GGA-PBE gives a neutral O interstitial in Sn in Fm-3m (27-atom cell) a maximum host-atom displacement of 0.167 Å.
GGA-PBEsol gives the neutral point defect O_i in LaGa2 in Cmmm (biaxially strained by -2.4% in the (11-20) plane, cell of 24 atoms) a maximum host-atom displacement of 0.394 Å.
GGA-PBEsol predicts that the neutral point defect H_i in Se in P3121 (27 atoms/cell) has a maximum host-atom displacement of 0.327 Å.
GGA-PBE predicts that the neutral point defect V_O (site 3 of 4) in CaGa4O7 in C2/c (24 atoms/cell) has a maximum host-atom displacement of 0.277 Å.
GGA-PBE predicts that the neutral point defect Sn_i in CoSn2 in I4/mcm (24 atoms/cell) has a maximum host-atom displacement of 1.548 Å.
GGA-PBEsol gives the neutral point defect V_O (3-fold site) in M'-YTaO4 (24 atoms/cell) a maximum host-atom displacement of 0.188 Å.
GGA-PBE gives the neutral point defect H_i in Cu3Ga in P63/mmc (24 atoms/cell) a maximum host-atom displacement of 0.162 Å.
LDA gives the neutral point defect Nb_i in NaLiNb2O6 in R3 (40 atoms/cell) a maximum host-atom displacement of 2.114 Å.